r2SCAN predicts that KGaAs4 (space group Pnma, #62) has a ΔEf of -0.4 eV atom⁻¹.

Measurements on ZnO (wurtzite, P63mc) find a thermal conductivity of 60 W/(m K) (in the basal plane). r2SCAN predicts that B3 zinc oxide (temperature: 300) has a lattice thermal conductivity along the most conductive direction at 300 K (BTE, r2SCAN) of 52.95 W m-1 K-1, a lattice contribution to the thermal conductivity at 300 K (directional average, single isotope per element, r2SCAN + BTE) of 59.49 W m-1 K-1, a proportion of heat-carrying phonon scattering due to four-phonon interactions in an r2SCAN BTE calculation at 300 K of 13.9 %, a phonon mean free path at 50% cumulative lattice thermal conductivity at 300 K (BTE, r2SCAN) of 122.6 nm, a phononic thermal conductivity κph parallel to the crystallographic a axis at 300 K from the BTE at the r2SCAN level of 52.95 W m-1 K-1 and a r2SCAN lattice thermal conductivity κL in the b direction at 300 K from the phonon Boltzmann equation of 52.95 W m-1 K-1.

r2SCAN gives In2ON (space group P4/mmm, #123) a ΔEf of -0.4 eV atom⁻¹.

r2SCAN gives SmMoO3 (space group Pnma, #62) a modulus of rigidity (G) of 70 GPa and a modulus of elasticity of 187 GPa.

an optimally tuned hybrid gives Si16BC14N (space group P1) a calculated bandgap energy of 1.5 eV.

r2SCAN gives the (11-24) facet of ScTiB4 (space group P6/mmm, #191) an E_surf of 3.1 J/m^2.

r2SCAN gives Li2ScHO2 (space group P-3m1, #164) a modulus of rigidity (G) of 54 GPa and a modulus of elasticity of 134 GPa.

r2SCAN gives NaLa3In2Se8 (space group Cmc2_1, #36) a mass per unit volume of 5.74 g/cm^3 and a cohesive energy per atom of 4.35 eV atom⁻¹.

r2SCAN gives Ti4SiC3 (space group R-3m, #166) a modulus of rigidity (G) of 138 GPa and a modulus of elasticity of 337 GPa.

r2SCAN gives Li3CaPt2SnBi (space group P-4m2) a magnetic moment per atom of 0.0 μB per atom.

r2SCAN gives the (321) surface of Ta3Cu (space group Pm-3n) an E_surf of 2.5 J/m^2.

PBEsol gives Ti2Zn3Al3 (space group Pmmm, #47) a bulk modulus of 115 GPa.

r2SCAN predicts that Li5Lu3HfPt12Be49Zn2 (space group Pmm2, #25) has a magnetic moment per atom of 0.0 μB per atom.

a learned potential, at 300 K with vibrations, on a structure that the potential relaxed and DFT didn't predicts that Sc6Fe16Ga7 (space group Fm-3m, #225) has a V(300 K) from an ML potential including phonons of 14.61 A^3/atom.

r²SCAN+U+rVV10 predicts that NiO2 (nickel dioxide) (space group Pnnm, #58) has a ΔEf of -0.6 eV atom⁻¹.

r2SCAN gives antifluorite potassium oxide (space group Fm-3m, #225) a modulus of rigidity (G) of 15 GPa and a modulus of elasticity of 39 GPa.